DFT results

Compound & Space group & Method & Remark & Theoretical gap between filled and empty bands at the mesh's k-points, which can be wider than the band gap (0 if under 0.1 eV) [eV] \\
\hline
Cr3PtB2C & Cmcm & PBE & - & 0.00 \\
Co8NiB2Si4 & I-42m & PBE & - & 0.00 \\
Co1 Ni1 O4 Sn1 & Imma & r2SCAN & - & 0.67 \\
Ni2 Si3 V3 & Cmcm & PBE & - & 0.00 \\
Fe4 Li3 O8 Ti1 & P-1 & PBE+U & - & 1.18 \\
Al3 Au1 Ba1 Gd1 & Fddd & PBE+U & - & 0.00 \\
Gd1 O3 V1 & P2_1/c & PBE+U & - & 1.88 \\
Li2 Mg1 Ni1 & P-43m & PBE & - & 0.00 \\
Ba4 Cr3 O10 & I4/mmm & r2SCAN & - & 0.00 \\
Cr3 In1 O6 & R3 & PBE+U & - & 2.57 \\
B1 Fe3 V3 & Fd-3m & PBE & - & 0.00 \\
As2 Mn1 Ni1 O6 & C2/c & PBE+U & - & 0.59 \\
Mn2 O5 Sr1 & C2 & r2SCAN & - & 0.00 \\
Cr1 Cs2 O3 Rb1 & P2_1/c & PBE+U & - & 1.22 \\
filled skutterudite TbFe4P12 & - & PBE & 4f levels left out & 0.00 \\
Fe1 P1 Ta4 & P4/mcc & PBE & - & 0.00 \\